DFT results

Within GW (G0W0@PBE), CaMg2Sb2 (P-3m1) is found to have a theoretical direct band gap of 2.013 eV.